First-principles data

TASK on r²SCAN geometries run on α-Ga2O3 (R-3c) with Ti at 6.25% of the Ga positions and a dopant density of 2.6 × 10²¹ /cm³, periodic array of neutral dopants, at the undoped r2SCAN lattice, site symmetry 1, no spin-orbit coupling (remark: not checked against measurements; another form is close in energy, and other methods may prefer it; other states lie between the host-like edges) finished: calculated minimum filled-to-empty band gap E_gap of the doped material across the Brillouin-zone sampling points = 0.551 eV